Computed values

[PBEsol] diffusion of the pair of substitutional Ag and a vacancy on Al sites along the Σ5 (310)[001] symmetric tilt grain boundary in CsCl-type IrAl (remark: not checked against measurements): E_seg relative to the same defect in bulk IrAl (negative = bound) = -0.52 eV
[HSE06-D3(BJ)//r2SCAN+rVV10] 1 ML H on diamond(111), i.e. one H atom per top-layer C atom, etch step (*C)3CH + HF(g) → (*C)3CF + H2(g) (HF replacing H), lateral cell size: 0.88 nm² (remark: its k-points omit Γ, so the gap may be too wide): computed initial thin-slab band gap including surface states = 3.73 eV, energy of the highest occupied state of the initial slab, referenced to vacuum = -4.41 eV, lowest unoccupied level of the slab relative to the vacuum level before reaction = -0.68 eV, computed transition-state bandgap of the thin slab with surface states = 2.15 eV, computed electronic gap of the thin product slab (surface states included, no gas-phase products present) = 3.82 eV, highest occupied energy level of the slab relative to vacuum after the reaction step and removal of any gaseous product = -4.75 eV
[a mean-field microkinetic model on rev-vdW-DF2 (worse than guessing on published processes)] thermal atomic layer deposition of Rh on Rh(100) using [RhCl(CO)2]2 and N2H4, doses: 10 Pa for 2 s then 100 Pa for 10 s, with 5 s purges (remark: this model missed its lab check; depends on steps whose barriers are unknown; the model has no sink for the precursor's carbon, so any that stays limits growth; rests on which adsorbates are assumed to crowd each other): lower bound of the atomic layer deposition temperature window, scanned over 50–400 °C = 75 °C
[r2SCAN on r2SCAN+rVV10 geometries] amorphous SiO2 with 2.1 OSiMe3 and 2.1 OH per nm², C atom (in CO; bonded to O, and to C and Si of the surface) of reacted CO (turned into C2H3O (with CH3 from the slab, on Si)), coverage 0.69 per nm² (remark: one small patch, and a learned potential made the glass; the surface is metastable, as it has a lower form; other products may be lower; less sure, as electrons probably drifted into a level that the hole pulls down): Q_Bader of C (final state, incl. core-hole charge) = -0.25 e, gain in QTAIM electron population of the adsorbate due to the core hole (exaggerates the charge transfer) = 0.87